DFT results

- SiC in P-6m2: SevenNet-l3i5 (machine-learned potential) energy relative to the R3m phase 1230 meV/atom